compound, symmetry, system, functional, remark, result
Br₅CaClV, No. 1, -, DFT-LDA, -, net magnetic moment μ 0.12 μB/atom
LaH2Br, R-3m, -, rVV10, -, c13 11.91 GPa; c33 43.78 GPa; c44 10.89 GPa; νH 0.253
Ag₂BPt₆, No. 225, -, LDA (VWN), doubtful, density of states within about 0.2 eV of the Fermi energy 0.869 states/eV per atom
romarchite (OSn), -, -3% uniaxial strain along [110], r2SCAN+D3(BJ), without LO-TO splitting, ω_max(Γ) 533 cm⁻¹
Lu2InBiO6, R3, -, hybrid DFT (HSE06), -, electron band mass 0.83 m_0
Cu₃Ni₂Pt, No. 187, -, hybrid DFT (HSE06), -, density of states within about 0.2 eV of the Fermi energy 0.430 states/eV per atom; GH 67.52 GPa; modulus of elasticity (Hill average) 179.6 GPa; c11 295.6 GPa; c12 138.2 GPa; c13 109.7 GPa
CaGe₃Mg₄, No. 123, -, vdW-DF-C09, -, mean atomic volume 22.0 Å³ per atom
CuHg₄, No. 139, -, hybrid DFT (HSE06), -, formation energy per atom 0.09 eV per atom